* Ge dangling bond back-bonded to three Ge atoms near the GeO2/Ge(001) interface, 0.9 Å into the Ge from interface 1, total charge 0, reaction: Ge-F + H2O → Ge-OH + HF: r2SCAN + harmonic transition-state theory (remark: one path at one site in one model; HSE06 and r2SCAN have different tops; only H's modes are counted, with one too many at the saddle; no tunnelling; not checked against measurements) kH/kD for the forward reaction at 125 °C 2.5, kH/kD for the forward reaction at 400 °C 1.6, kinetic isotope effect on the reverse rate constant, kH/kD, at 125 °C 1.8, kinetic isotope effect on the reverse rate constant, kH/kD, at 400 °C 1.4
* O₂Si-back-bonded Si dangling bond near the SiO2/Si(110) interface, 1.4 Å into the amorphous SiO2 from interface 1, total charge -1, reaction: Si-H → bare Si + H in a nearby bond: r2SCAN + harmonic transition-state theory (remark: one path at one site in one model; the bonds that change differ from those named; more than one step, with one saddle converged; a carrier stays in the bands, so the reacting atoms have another charge; only H's modes are counted, with one too many at the saddle; no tunnelling; the same calculation in HSE06 missed its lab check) kH/kD for the forward reaction at 125 °C 1.8, kH/kD for the forward reaction at 400 °C 1.3, kinetic isotope effect on the reverse rate constant, kH/kD, at 125 °C 1.5, kinetic isotope effect on the reverse rate constant, kH/kD, at 400 °C 1.2